{"compound": "HfZrTiIn", "space_group": "Pmmm", "method": "r2SCAN", "mass density [g/cm³]": 8.718, "mean nearest-neighbor separation [Å]": 3.073, "average distance between Ti and its 12 nearest neighbours [Å]": 3.077, "average distance between Zr and its 12 nearest neighbours [Å]": 3.077}
{"compound": "Sc₆Zr₃SO₂", "space_group": "C2/m", "method": "r2SCAN", "mass density [g/cm³]": 4.413, "mean nearest-neighbor separation [Å]": 2.267, "lattice parameter a [Å]": 8.243, "cell length b [Å]": 9.316, "lattice constant c [Å]": 5.962, "β angle of the conventional unit cell [deg]": 93.13}
{"compound": "Rb₅K₃Th₂Se₈", "space_group": "P1", "method": "HSE06", "mass density [g/cm³]": 3.816, "mean nearest-neighbor separation [Å]": 3.081, "lattice parameter a [Å]": 8.369, "cell length b [Å]": 9.126, "lattice constant c [Å]": 10.18, "average distance between K and its 4 nearest neighbours [Å]": 3.267}
{"compound": "Ti₈NiIrCo₂", "space_group": "I4/mmm", "method": "PBEsol", "mass density [g/cm³]": 7.360, "mean nearest-neighbor separation [Å]": 2.590, "lattice parameter a [Å]": 4.210, "lattice constant c [Å]": 19.14, "average distance between Ir and its 8 nearest neighbours [Å]": 2.620, "average distance between Ni and its 8 nearest neighbours [Å]": 2.620}
{"compound": "ScCuAgAl3", "space_group": "P63/mmc", "method": "r2SCAN", "mass density [g/cm³]": 4.912, "mean nearest-neighbor separation [Å]": 2.659, "lattice parameter a [Å]": 5.278, "lattice constant c [Å]": 8.333, "average distance between Cu and its 6 nearest neighbours [Å]": 2.581, "average distance between Ag and its 6 nearest neighbours [Å]": 2.581}
{"compound": "Sc₇TiMo₂Al₆", "space_group": "C2", "method": "PBEsol", "mass density [g/cm³]": 4.089, "mean nearest-neighbor separation [Å]": 2.789, "lattice parameter a [Å]": 6.625, "cell length b [Å]": 13.28, "lattice constant c [Å]": 6.612, "β angle of the conventional unit cell [deg]": 90.23}
{"compound": "Pt₈Cu₃AgGa₄", "space_group": "Immm", "method": "r2SCAN", "mass density [g/cm³]": 15.52, "mean nearest-neighbor separation [Å]": 2.642, "lattice parameter a [Å]": 5.695, "cell length b [Å]": 7.050, "lattice constant c [Å]": 11.40, "average distance between Cu and its 12 nearest neighbours [Å]": 2.721}
{"compound": "Nb₄C₅", "space_group": "I4/m", "method": "r2SCAN", "mass density [g/cm³]": 6.542, "mean nearest-neighbor separation [Å]": 2.153, "lattice parameter a [Å]": 7.066, "lattice constant c [Å]": 4.390, "average distance between Nb and its 6 nearest neighbours [Å]": 2.211}
{"compound": "YNpH₄", "space_group": "P4/mmm", "method": "PBEsol", "mass density [g/cm³]": 7.958, "mean nearest-neighbor separation [Å]": 2.231, "average distance between Np and its 8 nearest neighbours [Å]": 2.245, "average distance between Y and its 8 nearest neighbours [Å]": 2.228}
{"compound": "ZnCu₃O₄", "space_group": "Pm3̄m", "method": "PBEsol", "mass density [g/cm³]": 7.159, "mean nearest-neighbor separation [Å]": 2.101, "lattice parameter a [Å]": 4.203, "average distance between Zn and its 6 nearest neighbours [Å]": 2.101, "average distance between Cu and its 6 nearest neighbours [Å]": 2.101}
{"compound": "Mg₄HgSeTe₄", "space_group": "I4̄", "method": "r2SCAN", "mass density [g/cm³]": 4.551, "mean nearest-neighbor separation [Å]": 2.697, "lattice parameter a [Å]": 10.07, "lattice constant c [Å]": 6.380, "average distance between Mg and its 4 nearest neighbours [Å]": 2.742}
{"compound": "Fr₄Na₃AgS₄", "space_group": "C2/m", "method": "r2SCAN", "mass density [g/cm³]": 4.542, "mean nearest-neighbor separation [Å]": 2.839, "lattice parameter a [Å]": 16.38, "cell length b [Å]": 7.161, "lattice constant c [Å]": 8.622, "β angle of the conventional unit cell [deg]": 120.1}
{"compound": "HfZrIrW₃", "space_group": "R3m", "method": "r2SCAN", "mass density [g/cm³]": 15.72, "mean nearest-neighbor separation [Å]": 2.792, "lattice parameter a [Å]": 5.257, "lattice constant c [Å]": 13.42, "average distance between W and its 6 nearest neighbours [Å]": 2.653, "average distance between Ir and its 6 nearest neighbours [Å]": 2.703}
{"compound": "Nb4Co5Ni3", "space_group": "Pm", "method": "PBEsol", "mass density [g/cm³]": 9.487, "mean nearest-neighbor separation [Å]": 2.469, "lattice parameter a [Å]": 4.689, "cell length b [Å]": 7.691, "lattice constant c [Å]": 4.705, "β angle of the conventional unit cell [deg]": 119.7}
{"compound": "Sr₃Ca₅Ni₂S₁₂", "space_group": "R32", "method": "HSE06", "mass density [g/cm³]": 3.304, "mean nearest-neighbor separation [Å]": 2.531, "lattice parameter a [Å]": 11.15, "lattice constant c [Å]": 13.51, "average distance between Ca and its 6 nearest neighbours [Å]": 2.868, "average distance between Sr and its 6 nearest neighbours [Å]": 2.979}
{"compound": "Rb₂NaYCl₆", "space_group": "Fm3̄m", "method": "PBEsol", "mass density [g/cm³]": 2.792, "mean nearest-neighbor separation [Å]": 2.832, "lattice parameter a [Å]": 10.56, "average distance between Rb and its 12 nearest neighbours [Å]": 3.735}
{"compound": "LiNi₂Cu₉", "space_group": "P3̄m1", "method": "r2SCAN", "mass density [g/cm³]": 8.570, "mean nearest-neighbor separation [Å]": 2.487, "lattice parameter a [Å]": 5.017, "lattice constant c [Å]": 6.188, "average distance between Li and its 12 nearest neighbours [Å]": 2.526, "average distance between Ni and its 12 nearest neighbours [Å]": 2.509}
{"compound": "Au₃Zn₅Cu₃", "space_group": "Cm", "method": "r2SCAN", "mass density [g/cm³]": 11.84, "mean nearest-neighbor separation [Å]": 2.658, "lattice parameter a [Å]": 8.716, "cell length b [Å]": 3.713, "lattice constant c [Å]": 9.950, "β angle of the conventional unit cell [deg]": 105.2}
{"compound": "W₂Te₃S", "space_group": "Cm", "method": "r2SCAN+rVV10", "mass density [g/cm³]": 9.036, "mean nearest-neighbor separation [Å]": 2.564, "lattice parameter a [Å]": 28.67, "cell length b [Å]": 3.441, "lattice constant c [Å]": 5.946, "β angle of the conventional unit cell [deg]": 101.2}
{"compound": "Ru₃Co₃Rh₂", "space_group": "Pmm2", "method": "r2SCAN", "mass density [g/cm³]": 11.20, "mean nearest-neighbor separation [Å]": 2.574, "lattice parameter a [Å]": 2.671, "cell length b [Å]": 4.196, "lattice constant c [Å]": 9.077, "average distance between Rh and its 12 nearest neighbours [Å]": 2.625}
{"compound": "Ba₂Sr₂Zn₃F₁₄", "space_group": "P3", "method": "r2SCAN", "mass density [g/cm³]": 5.013, "mean nearest-neighbor separation [Å]": 2.160, "lattice parameter a [Å]": 6.920, "lattice constant c [Å]": 7.286, "average distance between Sr and its 9 nearest neighbours [Å]": 2.593, "average distance between Ba and its 9 nearest neighbours [Å]": 2.704}
{"compound": "Y₄Al₃Zn₃", "space_group": "Amm2", "method": "r2SCAN", "mass density [g/cm³]": 4.792, "mean nearest-neighbor separation [Å]": 2.788, "lattice parameter a [Å]": 4.422, "cell length b [Å]": 3.671, "lattice constant c [Å]": 27.01, "average distance between Al and its 2 nearest neighbours [Å]": 2.584}
{"compound": "CdHgZn₂TeSe₃", "space_group": "Pm", "method": "PBEsol", "mass density [g/cm³]": 6.269, "mean nearest-neighbor separation [Å]": 2.542, "lattice parameter a [Å]": 7.009, "cell length b [Å]": 4.199, "lattice constant c [Å]": 7.273, "β angle of the conventional unit cell [deg]": 90.01}
{"compound": "K₂MgSnS₄", "space_group": "I4̄2m", "method": "r2SCAN", "mass density [g/cm³]": 2.893, "mean nearest-neighbor separation [Å]": 2.643, "lattice parameter a [Å]": 7.807, "lattice constant c [Å]": 6.581, "average distance between K and its 10 nearest neighbours [Å]": 3.337}
{"compound": "K₂Sn₄Se₅S₃", "space_group": "P1", "method": "HSE06", "mass density [g/cm³]": 3.792, "mean nearest-neighbor separation [Å]": 2.575, "lattice parameter a [Å]": 6.550, "cell length b [Å]": 7.439, "lattice constant c [Å]": 9.965, "mean nearest-neighbour (NN) separation for selenium [Å]": 2.522}
{"compound": "Li₂MgSnSe₂S₂", "space_group": "Pc", "method": "r2SCAN", "mass density [g/cm³]": 3.280, "mean nearest-neighbor separation [Å]": 2.448, "lattice parameter a [Å]": 6.599, "cell length b [Å]": 7.048, "lattice constant c [Å]": 10.55, "β angle of the conventional unit cell [deg]": 128.6}
{"compound": "CaLa₂Ag₂Al₇", "space_group": "R3m", "method": "r2SCAN", "mass density [g/cm³]": 4.802, "mean nearest-neighbor separation [Å]": 2.856, "lattice parameter a [Å]": 5.668, "lattice constant c [Å]": 26.94, "average distance between Ca and its 16 nearest neighbours [Å]": 3.384, "average distance between La and its 16 nearest neighbours [Å]": 3.422}
{"compound": "Pb2HfNbO6", "space_group": "Fm-3m", "method": "PBEsol", "mass density [g/cm³]": 9.606, "mean nearest-neighbor separation [Å]": 2.187, "lattice parameter a [Å]": 8.146, "average distance between Pb and its 12 nearest neighbours [Å]": 2.880}
{"compound": "PtFe5", "space_group": "P-1", "method": "PBEsol", "mass density [g/cm³]": 10.92, "mean nearest-neighbor separation [Å]": 2.452, "average distance between Pt and its 12 nearest neighbours [Å]": 2.660}
{"compound": "Zr₈Zn₂CdInC₄", "space_group": "Imm2", "method": "r2SCAN", "mass density [g/cm³]": 6.633, "mean nearest-neighbor separation [Å]": 2.496, "lattice parameter a [Å]": 3.331, "cell length b [Å]": 29.58, "lattice constant c [Å]": 5.773, "average distance between In and its 12 nearest neighbours [Å]": 3.266}
{"compound": "Ag₈InGaSn₂Sb₄", "space_group": "Fmm2", "method": "PBEsol", "mass density [g/cm³]": 8.862, "mean nearest-neighbor separation [Å]": 2.945, "lattice parameter a [Å]": 8.571, "cell length b [Å]": 8.696, "lattice constant c [Å]": 17.82, "average distance between In and its 12 nearest neighbours [Å]": 3.180}
{"compound": "Ca₆S₂OCl₆", "space_group": "P3̄1m", "method": "HSE06+D3", "mass density [g/cm³]": 2.390, "mean nearest-neighbor separation [Å]": 2.672, "lattice parameter a [Å]": 6.857, "lattice constant c [Å]": 9.099, "average distance between S and its 6 nearest neighbours [Å]": 2.812, "average distance between O and its 6 nearest neighbours [Å]": 2.626}